According to r2SCAN+rVV10, KNaSi2O5 (P-1) has a weighted surface energy of the Wulff shape of 0.44 J/m2, a proportion of the equilibrium particle surface occupied by the dominant facet type of 40 %, an equilibrium morphology flatness of 1.11, an elongation of the crystal's equilibrium form of 2.6, a particle sphericity from the Wulff construction of 0.76 and a formation energy at a particle size of 5 nm of -2.663 eV/atom. At the r2SCAN+U level, Rb2Ba4Mn5TeO18 (#164) shows a weighted surface energy of the Wulff shape of 0.58 J/m2, a proportion of the equilibrium particle surface occupied by the dominant facet type of 72 %, an equilibrium morphology flatness of 1, an elongation of the crystal's equilibrium form of 2.86, a particle sphericity from the Wulff construction of 0.82 and a formation energy at a particle size of 5 nm of -2.155 eV/atom. At the r2SCAN+rVV10 level, the calcium tin arsenide CaSnAs (#129) shows a weighted surface energy of the Wulff shape of 0.54 J/m2, a proportion of the equilibrium particle surface occupied by the dominant facet type of 62 %, an equilibrium morphology flatness of 1.23, an elongation of the crystal's equilibrium form of 1 and a formation energy at a particle size of 5 nm of -0.745 eV/atom. According to r²SCAN, NaBa3TaO6 (R-3c) has a weighted surface energy of the Wulff shape of 0.89 J/m2, a proportion of the equilibrium particle surface occupied by the dominant facet type of 43 %, an equilibrium morphology flatness of 1, an elongation of the crystal's equilibrium form of 1.13, a particle sphericity from the Wulff construction of 0.95 and a formation energy at a particle size of 5 nm of -2.868 eV/atom. At the r2SCAN+rVV10 level, the tin arsenide SnAs3 (#166) shows a weighted surface energy of the Wulff shape of 0.52 J/m2, a proportion of the equilibrium particle surface occupied by the dominant facet type of 40 %, an equilibrium morphology flatness of 1.78, an elongation of the crystal's equilibrium form of 1, a particle sphericity from the Wulff construction of 0.87 and a formation energy at a particle size of 5 nm of 0.048 eV/atom. According to r²SCAN, the strontium iridium oxide SrIrO4 (#60) has a weighted surface energy of the Wulff shape of 0.70 J/m2, a proportion of the equilibrium particle surface occupied by the dominant facet type of 40 %, an equilibrium morphology flatness of 1.09, an elongation of the crystal's equilibrium form of 1.18, a particle sphericity from the Wulff construction of 0.92 and a formation energy at a particle size of 5 nm of -1.563 eV/atom. According to r2SCAN+rVV10, Bi4Ge3O12 (I-43d) (face: (2 1 1)) has a weighted surface energy of the Wulff shape of 0.94 J/m2, an equilibrium morphology flatness of 1, an elongation of the crystal's equilibrium form of 1, a particle sphericity from the Wulff construction of 0.91, a formation energy at a particle size of 5 nm of -1.535 eV/atom and a relative area of the {211} form in the equilibrium morphology of 0.0 %. According to r2SCAN+rVV10, RbKBeSiSe4 (#22) has a weighted surface energy of the Wulff shape of 0.28 J/m2, a proportion of the equilibrium particle surface occupied by the dominant facet type of 41 %, an equilibrium morphology flatness of 1.02, an elongation of the crystal's equilibrium form of 2.69, a particle sphericity from the Wulff construction of 0.82 and a formation energy at a particle size of 5 nm of -1.017 eV/atom. At the r2SCAN+rVV10 level, the bismuth selenide Bi17Se2 (#166) shows a weighted surface energy of the Wulff shape of 0.39 J/m2, a proportion of the equilibrium particle surface occupied by the dominant facet type of 33 %, an equilibrium morphology flatness of 1.45, an elongation of the crystal's equilibrium form of 1, a particle sphericity from the Wulff construction of 0.88 and a formation energy at a particle size of 5 nm of 0.051 eV/atom. According to r²SCAN, tetragonal zircon BiVO4 (I41/amd) has a weighted surface energy of the Wulff shape of 0.42 J/m2, a proportion of the equilibrium particle surface occupied by the dominant facet type of 46 %, an equilibrium morphology flatness of 1, an elongation of the crystal's equilibrium form of 1.19, a particle sphericity from the Wulff construction of 0.89 and a formation energy at a particle size of 5 nm of -2.065 eV/atom. According to r²SCAN, Ni (#194) has a weighted surface energy of the Wulff shape of 2.26 J/m2, a proportion of the equilibrium particle surface occupied by the dominant facet type of 36 %, an equilibrium morphology flatness of 1, an elongation of the crystal's equilibrium form of 1, a particle sphericity from the Wulff construction of 0.94 and a formation energy at a particle size of 5 nm of 0.206 eV/atom. Measurements on Ni (Fm-3m) find a mean surface energy of 2.28 J/m². At the r2SCAN+rVV10 level, BiAlO3 (I4/m) shows a weighted surface energy of the Wulff shape of 1.10 J/m2, a proportion of the equilibrium particle surface occupied by the dominant facet type of 49 %, an equilibrium morphology flatness of 1, an elongation of the crystal's equilibrium form of 1.26, a particle sphericity from the Wulff construction of 0.92 and a formation energy at a particle size of 5 nm of -2.240 eV/atom. According to r2SCAN+rVV10, the calcium mercury tin phosphide CaHgSn2P2 (#164) (face: (0 0 1)) has a weighted surface energy of the Wulff shape of 0.38 J/m2, a proportion of the equilibrium particle surface occupied by the dominant facet type of 37 %, an equilibrium morphology flatness of 1.67, an elongation of the crystal's equilibrium form of 1, a formation energy at a particle size of 5 nm of -0.387 eV/atom and a relative area of the {0001} form in the equilibrium morphology of 37 %. At the r2SCAN+rVV10 level, LaBi6SbS12 (P21/m) shows a weighted surface energy of the Wulff shape of 0.45 J/m2, a proportion of the equilibrium particle surface occupied by the dominant facet type of 32 %, an equilibrium morphology flatness of 1.26, an elongation of the crystal's equilibrium form of 1.35, a particle sphericity from the Wulff construction of 0.88 and a formation energy at a particle size of 5 nm of -0.592 eV/atom. According to r²SCAN, the barium tantalum oxide Ba8Ta16O31 (#139) has a weighted surface energy of the Wulff shape of 0.77 J/m2, a proportion of the equilibrium particle surface occupied by the dominant facet type of 63 %, an equilibrium morphology flatness of 3.34, an elongation of the crystal's equilibrium form of 1, a particle sphericity from the Wulff construction of 0.69 and a formation energy at a particle size of 5 nm of -2.744 eV/atom. At the r2SCAN+rVV10 level, KBa4C12H8 (#164) shows a weighted surface energy of the Wulff shape of 0.38 J/m2, a proportion of the equilibrium particle surface occupied by the dominant facet type of 82 %, an equilibrium morphology flatness of 8.92, an elongation of the crystal's equilibrium form of 1 and a particle sphericity from the Wulff construction of 0.46. At the r2SCAN+rVV10 level, Zr3TiIn4Si6Te2 (Amm2) shows a weighted surface energy of the Wulff shape of 0.71 J/m2, a proportion of the equilibrium particle surface occupied by the dominant facet type of 61 %, an equilibrium morphology flatness of 3.07, an elongation of the crystal's equilibrium form of 1.07, a particle sphericity from the Wulff construction of 0.74 and a formation energy at a particle size of 5 nm of -0.412 eV/atom. At the r²SCAN level, the barium copper oxide BaCu2O4 (#128) shows a weighted surface energy of the Wulff shape of 0.53 J/m2, a proportion of the equilibrium particle surface occupied by the dominant facet type of 84 %, an equilibrium morphology flatness of 1, an elongation of the crystal's equilibrium form of 3.24, a particle sphericity from the Wulff construction of 0.74 and a formation energy at a particle size of 5 nm of -1.304 eV/atom. At the r2SCAN+rVV10 level, the potassium europium silicide KEuSi (#63) shows a weighted surface energy of the Wulff shape of 0.31 J/m2, a proportion of the equilibrium particle surface occupied by the dominant facet type of 52 %, an equilibrium morphology flatness of 2.31, an elongation of the crystal's equilibrium form of 1.24, a particle sphericity from the Wulff construction of 0.78 and a formation energy at a particle size of 5 nm of -0.215 eV/atom. According to r²SCAN, Ni2Ir11CdSn12Bi2 (P-3m1) has a weighted surface energy of the Wulff shape of 0.59 J/m2, a proportion of the equilibrium particle surface occupied by the dominant facet type of 65 %, an equilibrium morphology flatness of 3.43, an elongation of the crystal's equilibrium form of 1, a particle sphericity from the Wulff construction of 0.69 and a formation energy at a particle size of 5 nm of -0.054 eV/atom. According to GGA-PBEsol, the yttrium indium nitride Y7InN7 (#123) has a weighted surface energy of the Wulff shape of 0.71 J/m2, a proportion of the equilibrium particle surface occupied by the dominant facet type of 56 %, an equilibrium morphology flatness of 2.72, an elongation of the crystal's equilibrium form of 1, a particle sphericity from the Wulff construction of 0.73 and a formation energy at a particle size of 5 nm of -1.553 eV/atom. At the r2SCAN+rVV10 level, KGe3P3 (#12) shows a weighted surface energy of the Wulff shape of 0.34 J/m2, a proportion of the equilibrium particle surface occupied by the dominant facet type of 38 %, an equilibrium morphology flatness of 1.66, an elongation of the crystal's equilibrium form of 2.23, a particle sphericity from the Wulff construction of 0.77 and a formation energy at a particle size of 5 nm of -0.125 eV/atom. According to r2SCAN+rVV10, Rb2MgSb4O12 (R-3) has a weighted surface energy of the Wulff shape of 0.57 J/m2, a proportion of the equilibrium particle surface occupied by the dominant facet type of 51 %, an equilibrium morphology flatness of 3.13, an elongation of the crystal's equilibrium form of 1, a particle sphericity from the Wulff construction of 0.75 and a formation energy at a particle size of 5 nm of -1.785 eV/atom. At the r²SCAN level, Li8Ti12B32Br (#166) shows a weighted surface energy of the Wulff shape of 0.55 J/m2, a proportion of the equilibrium particle surface occupied by the dominant facet type of 85 %, an equilibrium morphology flatness of 12.77, an elongation of the crystal's equilibrium form of 1 and a particle sphericity from the Wulff construction of 0.39.